Within GGA-PBEsol, hexagonal Co [P6_3/mmc, no. 194] (shear plane (10-10), shear direction [0001], remaining stresses zero) is found to have a Co–Co distance for the most elongated Co–Co neighbor pair under 0% shear strain of 2.439 Å, a Co–Co distance for the most elongated Co–Co neighbor pair under 1.4% shear strain of 2.456 Å, a Co–Co distance for the most elongated Co–Co neighbor pair under 3.5% shear strain of 2.485 Å, a Co–Co distance for the most elongated Co–Co neighbor pair under 7% shear strain of 2.548 Å, a Co–Co distance for the most elongated Co–Co neighbor pair under 8.8% shear strain of 2.592 Å and a Co–Co distance for the most elongated Co–Co neighbor pair under 9.7% shear strain of 2.623 Å.